Within hybrid DFT (HSE06), an O vacancy near the interface of SiO2 on Si3N4 (2.7 Å into the amorphous SiO2 from interface 1, at a site bonded to 2 Si) (remark: one site in one model; one charge is only metastable; this method missed its lab check) is found to have a (-1/-2) charge transition level above the a-Si3N4 VBM of 4.51 eV, a trap depth below the conduction band of amorphous Si3N4, -1/-2 transition of -0.07 eV, a (-1/-2) charge transition level above the a-SiO2 VBM of 6.92 eV and a trap depth below the conduction band of amorphous SiO2, -1/-2 transition of 0.56 eV.